Computed values

triclinic ZrAg2CsCl8 (P-1, triclinic)
functional: r²SCAN+rVV10
Cs 5p PDOS per atom integrated over occupied states: 6.0
occupied Cs 5p band centre relative to EF: -6.64 eV
Ag 4d PDOS per atom integrated over occupied states: 9.7
occupied Ag 4d band centre relative to EF: -2.43 eV
Zr 4d PDOS per atom integrated over occupied states: 2.4
Cl 3p PDOS per atom integrated over occupied states: 5.5

orthorhombic NiNb2Te5 (Cmcm, orthorhombic)
functional: r²SCAN+rVV10
Te 5p PDOS per atom integrated over occupied states: 4.2
occupied Te 5p band centre relative to EF: -3.05 eV

NdCo2Si2 (I4/mmm)
functional: r²SCAN
Nd 5d PDOS per atom integrated over occupied states: 2.4
occupied Nd 5d band centre relative to EF: -2.94 eV
Co 3d PDOS per atom integrated over occupied states: 8.0
occupied Co 3d band centre relative to EF: -2.13 eV
Si 3p PDOS per atom integrated over occupied states: 2.9
occupied Si 3p band centre relative to EF: -3.52 eV

monoclinic RhLaGeSi (P2_1/m, monoclinic)
functional: r²SCAN
La 5d PDOS per atom integrated over occupied states: 2.2
occupied La 5d band centre relative to EF: -2.76 eV
La 4f PDOS per atom integrated over occupied states: 0.2
occupied La 4f band centre relative to EF: -1.87 eV
Rh 4d PDOS per atom integrated over occupied states: 8.4
occupied Rh 4d band centre relative to EF: -3.55 eV